First-principles data

PET-MAD-S 1.6 (machine-learned potential) predicts that orthorhombic HfNbW2Mo2 [Imm2] has an E_f of -0.06 eV/atom. DFT-PBEsol gives monoclinic In2Ga5AlN8 [Cm] ((100) in-plane biaxial strain of +4.5%, no out-of-plane cell relaxation) a nearest-neighbor distance averaged over all atoms of 1.996 Å, a shortest bond length from N to its first coordination sphere of 1.935 Å and a longest N bond length in the first coordination shell of 2.205 Å.